Simulation summary

Within MACE-MPA-0 (machine-learned potential), Ni2AuBi (F-43m) (remark: without LO-TO splitting) is found to have a highest phonon wavenumber at q = 0 (without LO–TO splitting) of 118 cm-1.
rhombohedral LiCrSe2 (R-3m) was studied in LDA, where its maximum spin magnetic moment on a single atom equals 2.919 Bohr magnetons.